Simulation summary

## LaCo2Ga5 in #71
HSE results
V/N: 17 Å3/atom

## MgYPd5AsP in #99
r²SCAN results
V/N: 16 Å3/atom

## La2SiBr2 in #12
PBEsol+D3 results
V/N: 31 Å3/atom

## Ti5Mo3 in #123
GGA-PBEsol results
V/N: 16 Å3/atom

## TaCo5 in Cmmm
GGA-PBEsol results
V/N: 11 Å3/atom

## YbGa2Al2 in #139
r2SCAN+SOC results
V/N: 19 Å3/atom

## Ti4Cu2AlPt3 in Amm2
EAM (force field) results
V/N: 15 Å3/atom

## BaAgAlGe2 in #119
GGA-PBEsol results
remark: doubtful: it relaxed to a cell whose proportions differ from the given one's by over 8%
V/N: 22 Å3/atom